{"formula": "SrFeTeO₆", "sg": "No. 5", "xc": "HSE06", "theoretical least direct gap [eV]": 1.71, "theoretical band gap with spin-orbit coupling [eV]": 1.61}